Calculated properties

Formula  System  Method  Remark  Result
a-TiO2 slab with 4.1 surface OH per nm²  reaction O-[C4H12NSi]* + Ti(NMe2)4 → O-Ti(NMe2)3* + [C4H12NSi]NMe2* (Ti(NMe2)4 = tetrakis(dimethylamido)titanium) at a full inhibitor layer of bis(dimethylamino)dimethylsilane (bound by SiMe2(NMe2)2 + H* → SiC4H12N* + C2H7N; 2.0 per nm²), 1.46 nm² surface unit cell  HSE06-D3(BJ)//r2SCAN+rVV10  not checked against measurements; one patch of a glass that a learned potential made  ΔE, separated reactants → adsorbed products -0.41 eV
splitting of an adsorbed H2 molecule into 2 H adatoms on Si-precovered Mo(321), Si coverage 16.2 nm⁻²  1.11 nm² surface supercell  optB88-vdW//rev-vdW-DF2  not checked against measurements  ΔE_rxn (species adsorbed separately) -0.27 eV
the reaction H2O* → OH* + H* on Si-terminated hexagonal MoSi2(10-11)  -  optB88-vdW//rev-vdW-DF2  not checked against measurements  ΔE_rxn (species adsorbed separately) -1.27 eV
a-HfO2 slab with 6.7 surface OH per nm²  reaction [CH3O3S]* + Hf(NMe2)4 → NMe2* + [CH3O3S]Hf(NMe2)3* (Hf(NMe2)4 = tetrakis(dimethylamido)hafnium) at a full inhibitor layer of methanesulfonic acid (bound by MeSO3H + OH* → CH3SO3* + H2O; 4.2 per nm²), less one molecule per cell,, 1.19 nm² surface unit cell  rev-vdW-DF2//r2SCAN+rVV10  not checked against measurements; in the adsorbed product the ligand only bridges to the surface; one patch of a glass that a learned potential made; the reference layer relaxed to a lower form  ΔE, separated reactants → adsorbed products -0.33 eV
bare (110) face of tungsten  reaction [C2H5O]* + Hf(MeCp)2Me(OMe) → Me* + [C2H5O]Hf(MeCp)2(OMe) (Hf(MeCp)2Me(OMe) = methoxo(methyl)bis(methylcyclopentadienyl)hafnium) at a full inhibitor layer of ethanol (bound by EtOH → C2H5O* + ½ H2; 6.7 per nm²), 1.48 nm² surface unit cell  rev-vdW-DF2//r2SCAN+rVV10  not checked against measurements; the separated products may be too high  reaction energy including product desorption, relative to the separated reactants 0.07 eV
the reaction NbH3Cp2* → NbH2Cp2* + H* on Si-terminated NbSi2(10-12)  -  RPBE//rev-vdW-DF2  this method puts whole depositions too far uphill  ΔE_rxn (species adsorbed separately) -0.94 eV
reaction Ru(chd)(CO)2* → Ru(CO)2* + chd* on Ru(0001)  chd: 1,3-cyclohexadiene  rev-vdW-DF2  this method puts whole depositions too far uphill  ΔE_rxn (species adsorbed separately) -0.16 eV
Si(100)-(2×1), with one Cl on each dimer atom  etch step (*Si)GeCl3 + Cl2(g) → *SiCl + GeCl4(g) (Cl2 breaking the last Ge-Si back bond; once the site has reacted with 2 Cl2; Ge in place of the reacting Si atom), 1.18 nm² cell  rev-vdW-DF2//r2SCAN+rVV10  not checked against measurements; includes the strain of a crowded layer  reaction energy at infinite separation of both reactants and products -3.41 eV
dissociation of adsorbed Ir(acac)3 into adsorbed Ir(acac)2 and adsorbed acac on Ir(111)  acac: acetylacetonate  r2SCAN+rVV10//rev-vdW-DF2  this method puts whole depositions too far uphill  ΔE_rxn (species adsorbed separately) -1.14 eV
reaction CH* → C* + H* on Si-terminated IrSi(011) (axes b < a < c)  -  optB88-vdW//rev-vdW-DF2  not checked against measurements  ΔE_rxn (species adsorbed separately) 0.80 eV
native-oxide model for ruthenium consisting of a disordered RuO2 layer on Ru(0001) with 3.8 OH per square nanometre  reaction RuO4 → RuO3* + O*, 1.57 nm² surface unit cell  optB88-vdW//r2SCAN+rVV10  not checked against measurements; its electronic state is in doubt; one patch of a glass that a learned potential made  ΔE, separated reactants → adsorbed products -1.45 eV
dissociation of SiHCl3* into SiHCl2* and Cl* on the Si-terminated TiSi(210) surface (lattice parameters b < c < a)  -  rev-vdW-DF2  not checked against measurements  ΔE_rxn (species adsorbed separately) -0.63 eV
H-free a-SiO_xC_y with 9 at.% C (cell composition Si42C10O64)  reaction Si-C + H2O → Si-OH + H-C of one molecule with one Si-C bond, one representative site: d(Si–C) = 1.89 Å, attacked Si neighbors 3 O + 1 C, leaving C neighbors 4 Si, ∠Si–C–Si = 107°, 114°, 117° from this bond  rev-vdW-DF2 on r2SCAN+rVV10 geometries  the same calculation in r2SCAN+rVV10 missed its lab check on reaction energies; the glass is a bond-switching model  ΔEr with respect to the isolated gas molecule and the empty glass host (exothermic if < 0) 0.94 eV
the reaction Ta(NH2)(HI)I2* → Ta(NH2)I2* + HI* on N-terminated ε-TaN(10-11)  -  r2SCAN+rVV10//rev-vdW-DF2  this method puts whole depositions too far uphill  ΔE_rxn (species adsorbed separately) -0.64 eV
cyclo[CH2CH2CH2CHCH](ads) → cyclo[CH2CH2CHCHCH](ads) + H(ads) over Si-terminated CoSi2 (111)  -  r2SCAN+rVV10//rev-vdW-DF2  not checked against measurements  ΔE_rxn (species adsorbed separately) -0.06 eV
the reaction SiClOH* → SiOH* + Cl* on Si-terminated Mo3Si(110)  -  RPBE//rev-vdW-DF2  not checked against measurements  ΔE_rxn (species adsorbed separately) 0.06 eV
amorphous Hf2Si2O5N2  reaction Si-N + NH3 → Si-NH2 + H-N of one molecule with one Si-N bond, at one 1.78 Å bond picked for a low transition state, with the attacked Si bonded to 2 O and 2 N, and the leaving N to 1 Si and 3 Hf at angles of 98°, 112° and 136° to the bond  rev-vdW-DF2 on r2SCAN+rVV10 geometries  the same calculation in r2SCAN+rVV10 missed its lab check on reaction energies; a learned potential made the glass; other bonds change too; the search is unsure in glasses with a metal  ΔEr with respect to the isolated gas molecule and the empty glass host (exothermic if < 0) -0.11 eV
Si3N4 with an amorphous structure  reaction Si-N + H2S → Si-SH + H-N of one molecule with one Si-N bond, for one representative 1.81 Å Si–N bond, attacked Si coordinated by 4 N, leaving N by 3 Si, at 114° and 125° to the breaking bond  rev-vdW-DF2 on r2SCAN+rVV10 geometries  the same calculation in r2SCAN+rVV10 missed its lab check on reaction energies; a learned potential made the glass; other bonds change too  ΔEr with respect to the isolated gas molecule and the empty glass host (exothermic if < 0) 3.88 eV
elementary step SiHCl* → SiCl* + H* at the Si/Ti-terminated (0001) surface of Ti5Si3  -  RPBE//rev-vdW-DF2  not checked against measurements; the program warned about an electronic state; its magnetic state may differ from rev-vdW-DF2's  ΔE_rxn (species adsorbed separately) -0.45 eV
H-transfer step from adsorbed CH3O to the Rh(111) surface, CH3O* → HCHO* + H*  -  r2SCAN+rVV10//rev-vdW-DF2  not checked against measurements; the slab's lower magnetic state isn't used  ΔE_rxn (species adsorbed separately) -0.21 eV
hydrogenated amorphous silicon carbonitride (SiCN:H) with 39% H (modelled as Si36N22C28H54)  reaction Si-H + CH3OH → Si-OCH3 + H2 of one molecule with one Si-H bond, at one 1.49 Å bond picked as typical, with the attacked Si bonded to 2 H and 2 C, and the leaving H to 1 Si  PBE0-D3(BJ) on r2SCAN+rVV10 geometries  the same calculation in r2SCAN+rVV10 missed its lab check on reaction energies; the glass is a bond-switching model  E_products − E_reactants (free molecule and empty glass as reactants, byproduct removed to the gas phase) -0.85 eV
CH3OH* dissociation into CH3O* and H* on the Si-terminated C49-TiSi2(021) surface (a < c < b)  -  RPBE//rev-vdW-DF2  not checked against measurements  ΔE_rxn (species adsorbed separately) -1.12 eV
the reaction Rh(acac)3* → Rh(CH3C(O)CC(CH3)O)(acac)2* + H* on Al/Rh-terminated RhAl(110)  acac: acetylacetonate  optB88-vdW//rev-vdW-DF2  this method puts whole depositions too far uphill; the surface itself rearranges; close to its periodic image, so may depend on the cell's size  ΔE_rxn (species adsorbed separately) -2.45 eV
otherwise clean (2×1)-Si(001) with a lone C atom right below the active site  reaction SiH2Cl* → SiH2* + Cl* (decomposition of an adsorbed fragment; the group's Cl moves to a surface Si atom that is two bonds from its site, and its Si atom bonds to a surface Si atom that is two bonds from its site) at the two atoms of one dimer (Si-SiH2Cl and Si-Cl), surface cell area 2.36 nm²  r2SCAN+rVV10  not checked against measurements; a state with two lone dangling bonds may have a lower, spin-polarized form; other bonds change too  reaction energy (ΔE_rxn) 0.00 eV